{"compound": "ErW(CN)₈·4H₂O", "space_group": "P4/nmm, #129", "method": "r2SCAN+rVV10", "remark": "4f levels left out", "band-gap shift per unit pressure [meV/GPa]": -29.0, "theoretical change in band gap per unit volumetric strain [eV]": 1.10, "theoretical direct band gap deformation potential ∂E_g,dir/∂ln V [eV]": 1.08, "bulk modulus under hydrostatic loading [GPa]": 37.9}
{"compound": "Zr6PtSb2", "space_group": "P-62m", "method": "r2SCAN meta-GGA", "interband ε_2 at 3 eV": 13, "interband ε_2 at 5 eV": 9.9}
{"compound": "Ga₂Mo₃O₁₂", "space_group": "Pbcn, #60", "method": "r2SCAN meta-GGA", "bulk modulus under hydrostatic loading [GPa]": 40.2}
{"compound": "Ba₂Cu₆P₃", "space_group": "P-62m, #189", "method": "r2SCAN meta-GGA", "electric field gradient (EFG) V_zz at barium nuclei [×10²¹ V/m²]": 1.97, "asymmetry parameter η of the Ba EFG tensor": 0.00, "Ba NQCC (absolute value) [MHz]": 11.2, "frequency of the uppermost Ba NQR line [MHz]": 5.61, "electric field gradient (EFG) V_zz at phosphorus nuclei [×10²¹ V/m²]": 0.72, "asymmetry parameter η of the P EFG tensor": 0.05}
{"compound": "NbFeB2", "space_group": "Pnma", "method": "r2SCAN meta-GGA", "formation energy [eV/atom]": -0.59}
{"compound": "KTlUI₆", "space_group": "P-31c, #163", "method": "r2SCAN+U", "electric field gradient (EFG) V_zz at iodine nuclei [×10²¹ V/m²]": 14.5, "asymmetry parameter η of the I EFG tensor": 0.76, "I NQCC (absolute value) [MHz]": 241, "frequency of the uppermost I NQR line [MHz]": 66.3}
{"compound": "Y₂ScVO₆", "space_group": "R3, #146", "method": "r2SCAN+U", "density-of-states mass of conduction electrons [mₑ]": 8.8, "effective density of states in the conduction band at 300 K [cm⁻³]": 6.6e+20, "ΔE to next CB (same spin) [eV]": 0.95, "effective mass of holes [mₑ]": 30, "m_dh* [mₑ]": 22, "VB effective density of states at 300 K [cm⁻³]": 2.5e+21}
{"compound": "Ni₂RhPtSi₂", "space_group": "P4mm, #99", "method": "r2SCAN meta-GGA", "real dielectric function ε_1(633 nm)": 6.8, "imaginary part of the relative permittivity at 633 nm": 22}